DFT results

Si(100)-(2×1), with one H on each dimer atom, etch step (*Si)2SiF2 + HF(g) → (*Si)SiF3 + *SiH (HF breaking the Si-Si back bond; once the site has reacted with 1 HF), 1.18 nm² cell
functional: HSE06-D3(BJ)//r2SCAN+rVV10
remark: r2SCAN+rVV10 missed its lab check on barriers
barrier height measured from the adsorbed state: 1.65 eV
transition-state energy relative to the separated reactants: 1.40 eV
reverse reaction barrier: 2.46 eV

aminated monoclinic HfO2(001), with 3.8 bridging NH2 and 3.8 bridging OH per nm², reaction N-H* + SiMe3(NMe2) → N-SiMe3* + HNMe2 (first ligand exchange), 1.06 nm² cell
functional: rev-vdW-DF2//r2SCAN+rVV10
remark: r2SCAN+rVV10 missed its lab check on barriers
ΔE‡ (from the adsorbed state): 1.49 eV
transition-state energy relative to the separated reactants: 0.88 eV
ΔE‡_rev (adsorbed products): 1.42 eV
overall barrier height, largest energy difference between any state and a later, higher one, counting desorption: 1.49 eV

β-Si3N4(10-10) with surface group densities of 4.5 nm⁻² for NH2 and 4.5 nm⁻² for NH, etch step (*N)3Si(NH2) + HF(g) + HF(g) → (*N)2SiF(NH2) + *NH + HF(g) (HF breaking the Si-N back bond, with a second HF as the proton's relay), 1.32 nm² cell
functional: r2SCAN+rVV10
remark: this method missed its lab check on barriers; a higher saddle may lie on the way; a lower adsorbed state, with the proton already passed, may exist; a lower path may exist; a proton is already shared or passed in the adsorbed state; the saddle covers only a later part of the step
barrier height ΔE‡ above the adsorbed pre-reaction complex: 2.02 eV

SiO2(101) surface (α-cristobalite) bearing 4.9 OH/nm² as single silanols, reaction O-SiH(NMe2)2* + O3 → O-SiH(NMe2)(NMeCH2-OOOH)* (oxidant's insertion; following O-H* + SiH(NMe2)3 → O-SiH(NMe2)2* + HNMe2; the grafted Si is bonded to one O of the surface), 1.63 nm² cell
functional: r2SCAN+rVV10
remark: not checked against measurements; a higher saddle may lie on the way; one determinant describes ozone poorly; the saddle covers only a later part of the step; the saddle may be that of another motion
Ea (relative to the path's starting point): 0.03 eV
transition-state energy relative to the separated reactants: -1.46 eV
Ea,rev: 0.86 eV
overall energy barrier (largest rise from any state to a later one): 0.03 eV

H/Ge(001)-(2×1), H-covered everywhere but the reaction site, reaction Cl* + H* → HCl(g) (recombinative desorption) with one atom from each of two neighbouring top atoms that aren't dimerised (GeH-Cl and SnH-H), 2.56 nm² cell
functional: r2SCAN+rVV10
remark: this method missed its lab check on barriers; a lower path may exist
Ea: 1.63 eV
ΔE‡_rev (adsorbed products): 1.50 eV

bare TiN(100) surface, reaction [C4H10O3P]* + Mo(cht)(CO)3 → [C4H10O3P]Mo(cht)(CO)2* + CO (Mo(cht)(CO)3 = tricarbonyl(cycloheptatriene)molybdenum) at a full inhibitor layer of butylphosphonic acid (bound by BuPO3H2 → PC4H10O3* + ½ H2; 5.6 per nm²), less one molecule per cell,, 1.78 nm² cell
functional: rev-vdW-DF2//r2SCAN+rVV10
remark: not checked against measurements; a higher saddle may lie on the way; a spectator ligand has slipped on or left its metal; its electronic state is in doubt
barrier height measured from the adsorbed state: 3.83 eV

otherwise clean Si(001)-(2×1) with a Ge top layer, reaction SiCl2* → SiCl* + Cl* (decomposition of an adsorbed fragment; the group's Cl moves to a surface Ge atom that is bonded to its site) bridging neighbouring atoms of two dimers in one row (Ge and Ge), 2.36 nm² cell
functional: r2SCAN+rVV10
remark: this method missed its lab check on barriers; the reference surface relaxed to a lower form
Ea: 0.73 eV
Ea,rev: 0.67 eV